First-principles data

PBEsol predicts that tetragonal Cu1 Hf4 Pd1 in No. 123 has a formation energy of -0.33 eV per atom.
PET-MAD-S 1.6 (machine-learned potential) gives monoclinic ordered Ag$_2$Si$_{0.5}$Ge$_{0.5}$S$_3$ in No. 8 a transverse speed of sound in a polycrystal of 1.474 km/s and an elastic Debye temperature of 178.3 K.
r2SCAN predicts that SrMgPdGe2 in I-4m2 (+3% shear strain between [100] and [001]) (remark: without LO-TO splitting) has a highest zone-center phonon of 284 cm⁻¹.
PBEsol predicts that rhombohedral Mg2 Ni1 Zn3 in No. 166 has a formation energy of -0.25 eV per atom.
HSE06 predicts that orthorhombic C1 Ge4 Si1 Sn2 in No. 42 (remark: doubtful: the cell and its end members may not have kept one structure) has an energy of mixing from SnGe2C and SnGe2Si in the Pmm2 structure of -25.62 meV/atom.
HSE06 gives triclinic Cd2 Hg4 S3 Se3 in No. 1 a calculated smallest direct gap of 0.679 eV.
r2SCAN predicts that CaHgCl2 in R-3m (+2.25% shear strain between [0001] and [11-20]) has an energy relative to the unstrained cell of 0.107 meV/atom and a shear stress of 0.045 GPa.
HISS gives AuZn2Al6 in P-62m a calculated band gap of 0.00 eV.
r2SCAN predicts that orthorhombic Co2 N1 in No. 58 (+0.8% biaxial strain in the (001) plane) (remark: without LO-TO splitting) has a highest zone-center phonon of 605 cm⁻¹.
GW (G₀W₀@HSE06) predicts that tetragonal Mg4 Na1 Sb3 in No. 123 (at 2 GPa) has a calculated smallest direct gap of 1.344 eV.
mBEEF gives ZrCuIn in P63mc a volume of 18.8 Å³ per atom.
N12 predicts that rhombohedral Ba1 Ga1 Hg1 Pd1 in No. 160 has a density of states within about 0.2 eV of the Fermi level of 0.589 states/eV per atom and a mean Fermi velocity of 5.139 10⁵ m/s.